Relaxed structures from a DFT study of I on Ge's site in GeSi3 (P-4m2)

They can include metastable forms and reference structures, such as a clean host or a free molecule. Learned potentials proposed many of the starting structures, and made any amorphous part.

A periodic cell (Ge11ISi36, charge -1), relaxed in r2SCAN with forces of up to 0.11 eV/Å left:
48
Lattice="-3.8855 -7.7711 -5.4926 3.8855 -7.7711 5.4926 -7.7711 3.8855 5.4926" pbc="T T T"
I -3.817 -7.76 -5.365
Si -1.914 -9.747 -2.694
Si -5.871 -5.798 -2.675
Si -1.905 -5.796 -2.692
Si -1.982 -11.688 -1.405
Si -5.812 -7.76 -1.389
Si -1.916 -7.762 -1.427
Si -5.806 -3.861 -1.367
Si -1.95 -3.858 -1.38
Ge -3.898 -11.654 0.032
Ge -0.051 -11.646 -0.029
Ge -3.838 -7.754 -0.004
Ge -7.743 -3.88 0.023
Ge -3.864 -3.882 0.037
Ge -0.015 -3.913 -0.017
Si -3.865 -9.697 1.404
Si -0.003 -9.718 1.397
Si -7.791 -5.841 1.394
Si -3.872 -5.827 1.412
Si 0.002 -5.848 1.401
Si -7.798 -1.918 1.388
Si -3.892 -1.943 1.414
Si -0.018 -13.347 1.586
Si -0.031 -2.232 1.615
Si -5.83 -9.637 2.677
Si -5.839 -5.824 2.739
Si -5.848 -1.943 2.737
Si -1.926 -9.712 2.766
Si -1.925 -5.834 2.767
Si -2.001 -1.961 2.823
Si 1.027 -7.78 3.384
Si -5.329 -11.649 3.649
Si -5.869 -7.761 4.084
Si -1.916 -7.776 4.093
Si -5.839 -3.881 4.058
Si -1.958 -3.904 4.124
Si -5.847 -0.003 4.067
Ge -3.906 -7.777 5.448
Ge 0.017 -7.782 5.529
Ge -7.751 -3.895 5.495
Ge -3.912 -3.899 5.501
Ge -3.895 0 5.47
Si -3.915 -5.862 6.86
Si 0.006 -5.83 6.903
Si -3.9 -1.934 6.861
Si -5.833 -5.893 8.188
Si -1.956 -5.888 8.169
Si -5.827 -1.884 8.181
